DFT results

Ti2V3Cu (R-3m) by HSE06 -> formation enthalpy 0.06 eV per atom